Formula; Space group; System; Functional; Remark; Theoretical energy gap [eV]
HfSi2C3; Imm2; (100) surface, 8.0 Å film; HSE06; -; 1.6
W4Ni3; Cm; (010) surface, 4.0 Å film; WC; -; 0.0
(0 0 1)-oriented FeCoNi surface; Pnma; 7.4 Å thick; PBEsol; -; 0.0
LaAuIn; -; (001) film, roughly 12 angstroms thick, using the ordered phase's crystallographic axes, outermost lanthanum atoms replaced by strontium; r2SCAN; -; 0.0
Hf2TaSi2; -; (100) film, roughly 14 angstroms thick, using the ordered phase's crystallographic axes, outermost hafnium atoms replaced by zirconium; HSE06; -; 0.0
ZrTa3Al2C2; P3m1; -; r²SCAN+SOC; -; 0.0
Sc3RuCoAl2Ga2; Pm; -; optPBE-vdW; -; 0.0
ordered Cs0.75K0.25AcCl4; R-3m; -; HSE06; -; 5.0
(10-10)-oriented HgBi2 surface; P-3m1; 7.8 Å thick; HISS+SOC; -; 0.0
GaIn2N3; Imm2; -; B1WC; -; 1.0
SrMoO4; Cmcm; (100) surface, 7.6 Å film; HSE06; -; 5.8
(0 0 1)-oriented CaNiSi2 surface; Cmcm; 5.8 Å thick; HSE06; -; 0.0
Sc3Zr2N4; R-3m; -; HISS; -; 0.0
(1 0 1)-oriented K2OsO2Cl4 surface; I4/mmm; 16.3 Å thick; r2SCAN; doubtful: the cells may differ in a second way, such as a distortion that only some of them made, so their differences needn't come from the stated change; 2.0
(10-10)-oriented NiAgCu4 surface; P-3m1; 4.5 Å thick; PBEsol+DMFT; -; 0.0
HfNi2Si2; P4/nmm; -; HISS; -; 0.0
Mg2AgGaS4; Fmm2; -; GW (G₀W₀@r²SCAN); -; 3.6
Zr2AuAg; P4/mmm; (110) surface, 6.5 Å film; HSE06; -; 0.0
(1 0 0)-oriented Mg6RhAg surface; I4/mmm; 9.1 Å thick; PBEsol; -; 0.0
YScO4; Cm; -; LC-ωPBE; -; 11.2
Cu3AgSb4S8; Pm; -; HSE06; -; 1.6
Hf2PdNi3Al2; P3m1; -; r2SCAN; -; 0.0
Cd3Zn2S5; Imm2; -; HSE12s; -; 2.5
(1 0 0)-oriented IrPdGe2 surface; Pmn21; 7.3 Å thick; HSE06; -; 0.0